According to r2SCAN, ZrTiHf$_{2}$O$_{8}$ (space group Immm) (remark: doubtful: two programs disagree under PBEsol) has a directionally averaged lattice thermal conductivity κ$_{L}$ at 300 K of 8.344 W/m-K and an orientation-averaged phonon thermal conductivity at 300 K for isotopically pure material of 8.376 W/m-K.

According to r2SCAN, zincblende SiGe has a directionally averaged lattice thermal conductivity κ$_{L}$ at 300 K of 133.0 W/m-K and an orientation-averaged phonon thermal conductivity at 300 K for isotopically pure material of 202.5 W/m-K.

At the PBEsol level, Sr$_{4}$SbBiO (space group I4mm) (remark: doubtful) shows a directionally averaged lattice thermal conductivity κ$_{L}$ at 300 K of 2.075 W/m-K, a κ$_{lat}$ ⊥ c at 300 K of 2.490 W/m-K, a κ$_{L}$,c(300 K) of 1.247 W/m-K and an orientation-averaged phonon thermal conductivity at 300 K for isotopically pure material of 2.080 W/m-K.

At the PBEsol level, zinc-blende CdTe (space group F-43m) shows a directionally averaged lattice thermal conductivity κ$_{L}$ at 300 K of 6.621 W/m-K and an orientation-averaged phonon thermal conductivity at 300 K for isotopically pure material of 6.782 W/m-K. Measurements on CdTe (F-43m) find a thermal conductivity of 6.28 W/(m K).

At the r2SCAN level, MgZnO2 (space group P4/mmm) shows a directionally averaged lattice thermal conductivity κ$_{L}$ at 300 K of 20.53 W/m-K, a κ$_{lat}$ ⊥ c at 300 K of 20.71 W/m-K, a κ$_{L}$,c(300 K) of 20.16 W/m-K and an orientation-averaged phonon thermal conductivity at 300 K for isotopically pure material of 21.08 W/m-K.

At the PBEsol level, BeAg2SnS4 (space group I-42m) (remark: doubtful) shows a directionally averaged lattice thermal conductivity κ$_{L}$ at 300 K of 1.276 W/m-K, a κ$_{L}$,c(300 K) of 0.930 W/m-K and an orientation-averaged phonon thermal conductivity at 300 K for isotopically pure material of 1.286 W/m-K.

According to PET-OMat-S+D3(BJ) (machine-learned potential), SrNbSbO$_{6}$ (space group P312) has a directionally averaged lattice thermal conductivity κ$_{L}$ at 300 K of 4.520 W/m-K, a κ$_{lat}$ ⊥ c at 300 K of 5.049 W/m-K, a κ$_{L}$,c(300 K) of 3.462 W/m-K and an orientation-averaged phonon thermal conductivity at 300 K for isotopically pure material of 4.528 W/m-K.

At the PET-OMAD-S (machine-learned potential) level, AlB$_{3}$N$_{4}$ (space group P$\bar{4}$m2) shows a directionally averaged lattice thermal conductivity κ$_{L}$ at 300 K of 189.4 W/m-K, a κ$_{lat}$ ⊥ c at 300 K of 222.9 W/m-K, a κ$_{L}$,c(300 K) of 122.5 W/m-K and an orientation-averaged phonon thermal conductivity at 300 K for isotopically pure material of 209.3 W/m-K.

According to r2SCAN, Zn2SeS (space group P-4m2) (4 + 4 superlattice) (remark: doubtful) has a directionally averaged lattice thermal conductivity κ$_{L}$ at 300 K of 13.71 W/m-K.

At the PET-OMat-S (machine-learned potential) level, tetragonal magnesium fluoride shows a directionally averaged lattice thermal conductivity κ$_{L}$ at 300 K of 17.51 W/m-K, a κ$_{lat}$ ⊥ c at 300 K of 14.52 W/m-K, a κ$_{L}$,c(300 K) of 23.50 W/m-K and an orientation-averaged phonon thermal conductivity at 300 K for isotopically pure material of 17.76 W/m-K. Experiment gives it a thermal conductivity of 14.6 W/(m K) (polycrystal, Irtran 1), a thermal conductivity of 21 W/(m K) (single crystal, in the basal plane) and a thermal conductivity of 0.21 W/(cm K) (single crystal, along c, at 273 or 293 K).

At the r2SCAN level, NaBTiO$_{4}$ (space group I$\bar{4}$) shows a directionally averaged lattice thermal conductivity κ$_{L}$ at 300 K of 2.837 W/m-K, a κ$_{lat}$ ⊥ c at 300 K of 3.210 W/m-K, a κ$_{L}$,c(300 K) of 2.089 W/m-K and an orientation-averaged phonon thermal conductivity at 300 K for isotopically pure material of 2.832 W/m-K.

According to r2SCAN, BaTe (space group Pm-3m) (at 1.5 GPa) has a directionally averaged lattice thermal conductivity κ$_{L}$ at 300 K of 2.558 W/m-K and an orientation-averaged phonon thermal conductivity at 300 K for isotopically pure material of 2.577 W/m-K.

According to PET-OMAD-S (machine-learned potential), Ga$_{2}$PN (space group P$\bar{4}$m2) has a directionally averaged lattice thermal conductivity κ$_{L}$ at 300 K of 46.74 W/m-K, a κ$_{lat}$ ⊥ c at 300 K of 48.28 W/m-K, a κ$_{L}$,c(300 K) of 43.66 W/m-K and an orientation-averaged phonon thermal conductivity at 300 K for isotopically pure material of 48.30 W/m-K.

According to r2SCAN+D3(BJ), ZrS2 (space group P63mc) (remark: doubtful) has a directionally averaged lattice thermal conductivity κ$_{L}$ at 300 K of 11.00 W/m-K, a κ$_{L}$,c(300 K) of 2.659 W/m-K and an orientation-averaged phonon thermal conductivity at 300 K for isotopically pure material of 11.19 W/m-K. In the lab, ZrS2 (P-3m1) shows a thermal conductivity of 2.22 W/(m K).

According to PET-OMat-S (machine-learned potential), wurtzite magnesium selenide (space group P6$_{3}$mc) has a directionally averaged lattice thermal conductivity κ$_{L}$ at 300 K of 18.92 W/m-K, a κ$_{lat}$ ⊥ c at 300 K of 17.97 W/m-K, a κ$_{L}$,c(300 K) of 20.81 W/m-K and an orientation-averaged phonon thermal conductivity at 300 K for isotopically pure material of 20.37 W/m-K.

At the r2SCAN level, Au2GaAlO4 (space group Pnnm) (remark: doubtful) shows a directionally averaged lattice thermal conductivity κ$_{L}$ at 300 K of 21.79 W/m-K and an orientation-averaged phonon thermal conductivity at 300 K for isotopically pure material of 21.89 W/m-K.